formula & symmetry & method & result \\
\hline
FrPaB₂O₆ & Pmn2₁, orthorhombic & r²SCAN & Bader volume averaged over Fr sites 42.7 Å³; Bader volume averaged over Pa sites 16.0 Å³; Bader volume averaged over B sites 1.8 Å³; Bader volume averaged over O sites 18.6 Å³ \\
Cu₃AlTe₄ & P4̄3m, cubic & r²SCAN & Bader volume averaged over Cu sites 15.8 Å³; Bader volume averaged over Al sites 7.6 Å³; Bader volume averaged over Te sites 35.8 Å³ \\
NbIrGe & Pnma, orthorhombic & r²SCAN & Bader volume averaged over Nb sites 13.9 Å³; Bader volume averaged over Ir sites 19.1 Å³; Bader volume averaged over Ge sites 13.7 Å³ \\
LuTiGe & P4/nmm, tetragonal & r²SCAN & Bader volume averaged over Lu sites 16.4 Å³; Bader volume averaged over Ti sites 14.2 Å³; Bader volume averaged over Ge sites 29.1 Å³ \\
La8Nb7O22 & Ccc2 & r²SCAN & Bader volume averaged over La sites 18.2 Å³; Bader volume averaged over Nb sites 11.2 Å³; Bader volume averaged over O sites 12.3 Å³ \\
Y8Pt3AsTe4 & R-3m & r2SCAN+rVV10 & Bader volume averaged over Y sites 16.0 Å³; Bader volume averaged over Pt sites 35.4 Å³; Bader volume averaged over As sites 34.1 Å³; Bader volume averaged over Te sites 40.2 Å³ \\
Sc₆Mg₅Ga & Cmmm, orthorhombic & r²SCAN & Bader volume averaged over Sc sites 16.9 Å³; Bader volume averaged over Mg sites 23.4 Å³; Bader volume averaged over Ga sites 39.1 Å³ \\
LaAu6In2 & Immm & r²SCAN & Bader volume averaged over La sites 21.2 Å³; Bader volume averaged over Au sites 23.4 Å³; Bader volume averaged over In sites 18.5 Å³ \\
Sr₃Mg₂Sn₉ & Immm, orthorhombic & r²SCAN & Bader volume averaged over Sr sites 21.5 Å³; Bader volume averaged over Mg sites 8.5 Å³; Bader volume averaged over Sn sites 36.5 Å³ \\
Ti₂RhIr₅ & Pbam, orthorhombic & r²SCAN & Bader volume averaged over Ti sites 8.4 Å³; Bader volume averaged over Rh sites 14.7 Å³; Bader volume averaged over Ir sites 16.5 Å³ \\
Zr₆SnSb & Amm2, orthorhombic & r²SCAN & Bader volume averaged over Zr sites 19.5 Å³; Bader volume averaged over Sn sites 30.0 Å³; Bader volume averaged over Sb sites 30.7 Å³ \\
Cs₃Tm(PO₄)₂ & P3̄m1, trigonal & r²SCAN & Bader volume averaged over Cs sites 31.8 Å³; Bader volume averaged over Tm sites 12.4 Å³; Bader volume averaged over P sites 2.7 Å³; Bader volume averaged over O sites 16.2 Å³ \\
BaSc₄Zn₅ & P4/mmm, tetragonal & r²SCAN & Bader volume averaged over Ba sites 27.4 Å³; Bader volume averaged over Sc sites 12.6 Å³; Bader volume averaged over Zn sites 25.7 Å³ \\
Sr₂CuAu₃Sb₄ & P4̄m2, tetragonal & r2SCAN+rVV10 & Bader volume averaged over Sr sites 20.2 Å³; Bader volume averaged over Cu sites 16.9 Å³; Bader volume averaged over Au sites 26.8 Å³; Bader volume averaged over Sb sites 27.3 Å³ \\
CaIrCuGe₂ & I4̄m2, tetragonal & r²SCAN & Bader volume averaged over Ca sites 13.4 Å³; Bader volume averaged over Ir sites 23.4 Å³; Bader volume averaged over Cu sites 14.0 Å³; Bader volume averaged over Ge sites 18.9 Å³ \\
SrRh6GeAs3 & P-6m2 & r²SCAN & Bader volume averaged over Sr sites 15.9 Å³; Bader volume averaged over Rh sites 16.3 Å³; Bader volume averaged over Ge sites 11.7 Å³; Bader volume averaged over As sites 16.1 Å³ \\
La₂Fe₄Sb₅ & Cm, monoclinic & r²SCAN & Bader volume averaged over La sites 23.2 Å³; Bader volume averaged over Fe sites 13.7 Å³; Bader volume averaged over Sb sites 31.0 Å³ \\
Sr3CuGa3 & C2/m & r²SCAN & Bader volume averaged over Sr sites 22.1 Å³; Bader volume averaged over Cu sites 22.6 Å³; Bader volume averaged over Ga sites 33.8 Å³ \\
CoIr₆B₃ & P2₁/m, monoclinic & r²SCAN & Bader volume averaged over Co sites 10.7 Å³; Bader volume averaged over Ir sites 15.4 Å³; Bader volume averaged over B sites 5.8 Å³ \\
Rb₃LaBi₂Te₆ & C2/m, monoclinic & r2SCAN+rVV10 & Bader volume averaged over Rb sites 30.2 Å³; Bader volume averaged over La sites 24.0 Å³; Bader volume averaged over Bi sites 26.9 Å³; Bader volume averaged over Te sites 50.0 Å³ \\
Sr4As2Se & Fd-3m & r2SCAN+rVV10 & Bader volume averaged over Sr sites 24.1 Å³; Bader volume averaged over As sites 53.8 Å³; Bader volume averaged over Se sites 65.1 Å³ \\
Ca4PdIn3 & P4/mmm & r²SCAN & Bader volume averaged over Ca sites 15.0 Å³; Bader volume averaged over Pd sites 33.3 Å³; Bader volume averaged over In sites 39.4 Å³ \\
C₁₀H₁₂ClN₃O & P1̄, triclinic & r2SCAN+rVV10 & Bader volume averaged over C sites 9.0 Å³; Bader volume averaged over H sites 5.5 Å³; Bader volume averaged over O sites 17.0 Å³; Bader volume averaged over N sites 13.3 Å³; Bader volume averaged over Cl sites 34.3 Å³ \\
KNbO3 & Amm2 & r²SCAN & Bader volume averaged over K sites 15.8 Å³; Bader volume averaged over Nb sites 9.2 Å³; Bader volume averaged over O sites 13.4 Å³ \\
ThV2O6 & C2/m & r2SCAN+U & Bader volume averaged over Th sites 18.1 Å³; Bader volume averaged over V sites 6.8 Å³; Bader volume averaged over O sites 13.1 Å³ \\
BiCuO₂ & R3̄m, rhombohedral & r²SCAN & Bader volume averaged over Bi sites 18.9 Å³; Bader volume averaged over Cu sites 20.9 Å³; Bader volume averaged over O sites 14.5 Å³ \\
Pd₃Ag₆Au₂ & P1̄, triclinic & r²SCAN & Bader volume averaged over Pd sites 16.6 Å³; Bader volume averaged over Ag sites 15.9 Å³; Bader volume averaged over Au sites 18.5 Å³ \\
KHg2RhBr8 & P-1 & r2SCAN+rVV10 & Bader volume averaged over K sites 22.3 Å³; Bader volume averaged over Hg sites 22.7 Å³; Bader volume averaged over Rh sites 14.4 Å³; Bader volume averaged over Br sites 33.7 Å³ \\
ScNi₅B₂ & Immm, orthorhombic & r²SCAN & Bader volume averaged over Sc sites 10.1 Å³; Bader volume averaged over Ni sites 11.2 Å³; Bader volume averaged over B sites 8.5 Å³ \\
Ta₅GeSi₂ & I4/mcm, tetragonal & r²SCAN & Bader volume averaged over Ta sites 15.5 Å³; Bader volume averaged over Ge sites 18.6 Å³; Bader volume averaged over Si sites 15.9 Å³ \\
C₁₆H₁₈N₂O₉ & P1, triclinic & r2SCAN+rVV10 & Bader volume averaged over C sites 9.0 Å³; Bader volume averaged over H sites 3.6 Å³; Bader volume averaged over O sites 17.7 Å³; Bader volume averaged over N sites 14.3 Å³ \\
Au8In3Ga2 & C2/m & r²SCAN & Bader volume averaged over Au sites 22.1 Å³; Bader volume averaged over In sites 18.9 Å³; Bader volume averaged over Ga sites 13.2 Å³ \\